PtS2O8 in C2/m, #12 was studied in rev-vdW-DF2 (remark: without LO-TO splitting), where its highest phonon wavenumber at q = 0 (without LO–TO splitting) equals 1287 cm⁻¹.
ordered Hg0.5Zn0.5S0.5Se0.5 in R3m, #160 (biaxially strained by +1.5% in the (0001) plane) was studied in DFT (LDA) (remark: without LO-TO splitting), where its highest phonon wavenumber at q = 0 (without LO–TO splitting) equals 275 cm⁻¹.
BeMg3SeTe3 in Amm2 was studied in MACE-MPA-0+D3(BJ) (machine-learned potential) (remark: without LO-TO splitting), where its highest phonon wavenumber at q = 0 (without LO–TO splitting) equals 473 cm⁻¹.
Within EAM (force field), Ta4Mo3 in R3m, #160 (remark: without LO-TO splitting) is found to have a highest phonon wavenumber at q = 0 (without LO–TO splitting) of 216 cm⁻¹.
Within DFT-PBEsol, ordered Si0.375Ge0.625 in P-43m, #215 (remark: without LO-TO splitting) is found to have a highest phonon wavenumber at q = 0 (without LO–TO splitting) of 402 cm⁻¹.
Within DFT-PBEsol, BaSr3Pd in I4mm, #107 (remark: without LO-TO splitting) is found to have a highest phonon wavenumber at q = 0 (without LO–TO splitting) of 135 cm⁻¹.
Within DFT-PBEsol, NbCo4Ge3 in I4/mmm (remark: without LO-TO splitting) is found to have a highest phonon wavenumber at q = 0 (without LO–TO splitting) of 268 cm⁻¹.
Within r²SCAN+D3(BJ), C22H24Se4 in P-1, #2 (remark: without LO-TO splitting) is found to have a highest phonon wavenumber at q = 0 (without LO–TO splitting) of 3201 cm⁻¹.
PdAuAg2 in P-3m1, #164 was studied in MACE-MPA-0 (machine-learned potential) (remark: without LO-TO splitting), where its highest phonon wavenumber at q = 0 (without LO–TO splitting) equals 181 cm⁻¹.
LuHfNi2Ga4 in Amm2, #38 was studied in MACE-MPA-0 (machine-learned potential) (remark: without LO-TO splitting), where its highest phonon wavenumber at q = 0 (without LO–TO splitting) equals 230 cm⁻¹.
Sn3Zn2SeTe4 in R3m, #160 was studied in PET-OMat-S (machine-learned potential) (remark: without LO-TO splitting), where its highest phonon wavenumber at q = 0 (without LO–TO splitting) equals 155 cm⁻¹.
Within MACE-MPA-0 (machine-learned potential), Zr4MoN3 in P6_3/mmc, #194 (remark: without LO-TO splitting) is found to have a highest phonon wavenumber at q = 0 (without LO–TO splitting) of 452 cm⁻¹.
Within DFT-PBEsol, Al4P2AsSb in P3m1 (remark: without LO-TO splitting) is found to have a highest phonon wavenumber at q = 0 (without LO–TO splitting) of 424 cm⁻¹.
Within DFT-PBEsol, Au6SnBi in Pmm2 (remark: without LO-TO splitting) is found to have a highest phonon wavenumber at q = 0 (without LO–TO splitting) of 141 cm⁻¹.
Within DFT-PBEsol, NbMnPtAl in F-43m, #216 (remark: without LO-TO splitting) is found to have a highest phonon wavenumber at q = 0 (without LO–TO splitting) of 289 cm⁻¹.
Ni2Pd4Cu3Sn3 in P3m1, #156 was studied in PET-OMat-S (machine-learned potential) (remark: without LO-TO splitting), where its highest phonon wavenumber at q = 0 (without LO–TO splitting) equals 208 cm⁻¹.
Within PET-OMat-S (machine-learned potential), Al6Se3S2 in R-3m (remark: without LO-TO splitting) is found to have a highest phonon wavenumber at q = 0 (without LO–TO splitting) of 392 cm⁻¹.
Within r²SCAN+D4, C2H5F6N2Bi in P2_1/c, #14 (remark: without LO-TO splitting) is found to have a highest phonon wavenumber at q = 0 (without LO–TO splitting) of 3410 cm⁻¹.
In2Ga3P4As in R3m was studied in PET-OMAD-S (machine-learned potential) (remark: without LO-TO splitting), where its highest phonon wavenumber at q = 0 (without LO–TO splitting) equals 354 cm⁻¹.
Ta7Au6 in R-3m, #166 was studied in PET-OMAD-S (machine-learned potential) (remark: without LO-TO splitting), where its highest phonon wavenumber at q = 0 (without LO–TO splitting) equals 266 cm⁻¹.
Within DFT (LDA), LaMnTiSn2 in I-4m2 (remark: doubtful; without LO-TO splitting) is found to have a highest phonon wavenumber at q = 0 (without LO–TO splitting) of 271 cm⁻¹.
Within PET-MAD-S 1.6 (machine-learned potential), Li2Pb2Se3 in C2/m, #12 (remark: without LO-TO splitting) is found to have a highest phonon wavenumber at q = 0 (without LO–TO splitting) of 361 cm⁻¹.
CsTmO2 in R-3m, #166 was studied in MACE-MPA-0 (machine-learned potential) (remark: without LO-TO splitting), where its highest phonon wavenumber at q = 0 (without LO–TO splitting) equals 444 cm⁻¹.
IrCoZn2 in P4/mmm, #123 was studied in MACE-MPA-0 (machine-learned potential) (remark: doubtful: it relaxed to a cell whose proportions differ from the given one's by over 8%; without LO-TO splitting), where its highest phonon wavenumber at q = 0 (without LO–TO splitting) equals 209 cm⁻¹.
Within SevenNet-l3i5+D3(BJ) (machine-learned potential), Cs3InF6 in I4/mmm, #139 (remark: without LO-TO splitting) is found to have a highest phonon wavenumber at q = 0 (without LO–TO splitting) of 476 cm⁻¹.
CsKP3 in Fmmm, #69 was studied in PET-MAD-S 1.6 (machine-learned potential) (remark: without LO-TO splitting), where its highest phonon wavenumber at q = 0 (without LO–TO splitting) equals 522 cm⁻¹.
Within SevenNet-0 (machine-learned potential), Lu4CO3 in Cmmm (remark: without LO-TO splitting) is found to have a highest phonon wavenumber at q = 0 (without LO–TO splitting) of 475 cm⁻¹.
Within PET-OMat-S (machine-learned potential), Zr6PdSe2 in P-62m (remark: without LO-TO splitting) is found to have a highest phonon wavenumber at q = 0 (without LO–TO splitting) of 216 cm⁻¹.
Within DFT-PBEsol, Nb5Co2 in I4/mmm, #139 (remark: without LO-TO splitting) is found to have a highest phonon wavenumber at q = 0 (without LO–TO splitting) of 241 cm⁻¹.
Within PET-OMat-S (machine-learned potential), Nb2CoSi3 in Cmmm, #65 (remark: without LO-TO splitting) is found to have a highest phonon wavenumber at q = 0 (without LO–TO splitting) of 387 cm⁻¹.
KLi2Ag3O6 in C2/m was studied in MACE-MPA-0 (machine-learned potential) (remark: without LO-TO splitting), where its highest phonon wavenumber at q = 0 (without LO–TO splitting) equals 538 cm⁻¹.
BeCdGeO4 in I-4 was studied in DFT-PBEsol (remark: without LO-TO splitting), where its highest phonon wavenumber at q = 0 (without LO–TO splitting) equals 788 cm⁻¹.